We ran rev-vdW-DF2//r2SCAN+rVV10 on the reaction HCl(g) → HCl(surface, split or whole) on TiO2-ended tetragonal SrTiO3(001) after HCl adsorption at 5.0 per nm² on the bare surface (1.21 nm² cell) (remark: not checked against measurements; a rebuilt layer, which a real surface needn't reach) and found that its cumulative average reaction energy up to this coverage, starting from zero is -1.54 eV and its average reaction energy from 2.5 per nm² to this coverage is -1.45 eV. We ran rev-vdW-DF2//r2SCAN+rVV10 on the reaction 1/2 S2(g) → S(surface) on silicon (100) surface, initially bare with p(2×2) buckled dimers, with 13.5 × 10¹⁴ S atoms/cm² adsorbed (1.18 nm² cell) (remark: r2SCAN+rVV10 missed its lab check on metals; a rebuilt layer, which a real surface needn't reach) and found that its cumulative average reaction energy up to this coverage, starting from zero is -2.07 eV and its average reaction energy from 10.2 per nm² to this coverage is -1.77 eV.